BaO6RuSrTi in No. 119 by DFT (LDA) → density of states within about 0.4 eV of the Fermi level 0.389 states/eV per atom, spin polarisation near the Fermi level -23.24 %, largest spin moment on one atom 1.106 μB
HfO8TiW2 in No. 35 by DFT-PBE → density of states within about 0.4 eV of the Fermi level 0.448 states/eV per atom
TiSn3S8 in Pm by rev-vdW-DF2 (remark: doubtful) → density of states within about 0.4 eV of the Fermi level 0.135 states/eV per atom
CdMnO2 in No. 156, same cell size and shape as CdZnO2 by DFT (LDA) → density of states within about 0.4 eV of the Fermi level 0.231 states/eV per atom, spin polarisation near the Fermi level 36.05 %, largest spin moment on one atom 4.451 μB
RuNiAl2 in P4mm by RPBE → density of states within about 0.4 eV of the Fermi level 0.472 states/eV per atom
CNNb2 in No. 12, +3% uniaxial deformation along [100] by DFT-PBE → density of states within about 0.4 eV of the Fermi level 0.366 states/eV per atom, energy relative to the unstrained cell 13.08 meV/atom, uniaxial stress, positive in tension 11.97 GPa
Fe2MnNi9 in No. 123, +1% isotropic strain within the (001) plane by DFT-PBE → density of states within about 0.4 eV of the Fermi level 0.810 states/eV per atom, spin polarisation near the Fermi level -34.31 %, largest spin moment on one atom 3.144 μB
Ti6SeS5 in P-6m2, +1.5% biaxial strain in the (0001) plane by PW91 → density of states within about 0.4 eV of the Fermi level 0.640 states/eV per atom